DFT results

In the lab, undoped CSi (6H, P63mc) shows a band gap of 3.0 eV (indirect). At the r2SCAN meta-GGA level, a ruthenium-on-silicon substitution (site 2 of 3) in 6H-CSi (P63mc, no. 186) (site fraction 1/24) shows a calculated largest spacing between adjacent energy levels near the Fermi level of 0.683 eV and a calculated energy separation between the highest filled and lowest empty states of 0.683 eV.
At the HSE06 hybrid DFT level, an indium-on-molybdenum substitution (site 3 of 3) in a sheet of Mo3ReS10Ta (site fraction 1/6) (remark: doubtful: a hybrid seldom loses a moment, so this one has probably kept a false state from its start) shows a calculated largest spacing between adjacent energy levels near the Fermi level of 0.366 eV, a calculated energy separation between the highest filled and lowest empty states of 0.000 eV, a net spin magnetization integrated over the cell of 0.000 μB and a largest single-site spin moment (m_max) of 0.379 μB.